Calculated properties

Task: estimate the rev-vdW-DF2//r2SCAN+rVV10 result for the reaction SiMe3(NEt2) → C7H18NSi* + H* (by C-H scission; SiMe3(NEt2) = (diethylamino)trimethylsilane) on bare Ru(0001) (1.01 nm² cell) (remark: not checked against measurements).
Answer: annealed-surface reaction energy, separated reactants to adsorbed products -1.62 eV